Computed values

| crystal | space group | theory | remark | ΔE_mix vs. P63/mmc TiS and P63/mmc VS [meV per atom] |
|---|---|---|---|---|
| trigonal TiV5S6 | #162 | RPA@r2SCAN | doubtful: the cell and its end members may not have kept one structure | 7.961 |
| trigonal TiVS2 | #162 | DFT-PBEsol | doubtful | 9.285 |